Simulation summary

crystal, system, method, remark, result
"aqueous conversion of [Ce(HO2)3(H2O)4]⁺ (roughly bicapped square antiprismatic, singlet, ligand bound by 3 O and 3 OH, protonated at coordinated O ×3) to [Ce(HO2)3(H2O)3]⁺ (tricapped trigonal prismatic, singlet, ligand bound by 3 O and 3 OH, protonated at coordinated O ×3)", "balanced by liquid water; ligand, in any protonation state: peroxide", LC-ωPBE-D3(BJ)/SMD//B3LYP-D4 with no outer waters, not checked against measurements, standard Gibbs energy difference (products − reactants) at 25 °C -6.6 kJ mol⁻¹
hydroxylated monoclinic HfO2(-111) surface with 2.3 terminal and 2.3 bridging OH groups per nm², "reaction aniline → NHPh* + H* (by N-H scission), 1.31 nm² cell", HSE06-D3(BJ)//r²SCAN+rVV10, r2SCAN+rVV10 missed its lab check on barriers; the reference surface relaxed to a lower form; the surface rearranged as it relaxed, transition-state energy referenced to the reactants at infinite separation -0.89 eV